Computed values

r²SCAN predicts that Ca5Pd6Ge6 in Im-3m has an EFG Vzz (Pd) of -6.80 ×10²¹ V/m², a quadrupole asymmetry parameter for palladium of 0.00, a Pd NQCC (absolute value) of 109 MHz, a Pd NQR frequency ν_NQR (highest line) of 32.6 MHz, an EFG Vzz (Ge) of -0.27 ×10²¹ V/m² and a quadrupole asymmetry parameter for germanium of 0.00.